DFT results

amorphous InGaZnO4 of low density (5.53 g/cm³), O atom (bonded to 1 In, 1 Ga and 1 Zn at 1.86 to 2.08 Å), defect-free, quenched sample 6 by r²SCAN with semicore states (remark: such values missed their lab check; a learned potential made the glass) -> C_Q(¹⁷O) 4.92 MHz